loss of one Cl atom from adsorbed MoO2Cl2 to the Mo(321) surface, leaving MoO2Cl* and Cl*, at a CH3 precoverage of 7.2 per nm², periodic surface cell of 1.11 square nanometres by r2SCAN+rVV10//rev-vdW-DF2 (remark: the same calculation in rev-vdW-DF2 missed its lab check on clean surfaces' barriers; the layer rearranges into a higher form than its reference, and a lower one may exist; the barrier may be too high, as the path starts above the reactants' lowest state; the search may have missed a lower arrangement of the layer; no saddle was found on the path) -> barrier along the proposed path, relative to the adsorbed reactant 0.46 eV
amorphous InMgZnO with metal composition In:Mg:Zn = 3:1:2 in atomic ratio by HSE06 (remark: a learned potential made the glass; not checked against measurements) -> atomic contribution of In to the conduction-band edge state 31 %, atomic contribution of Mg to the conduction-band edge state 4 %, atomic contribution of Zn to the conduction-band edge state 14 %, atomic contribution of O to the conduction-band edge state 51 %